When 4H-SnS2 [No. 186] is calculated with optB88-vdW, the bulk modulus B_0 is 37 GPa. Experiment gives SnS2 (P-3m1) a bulk modulus of 27.9 GPa.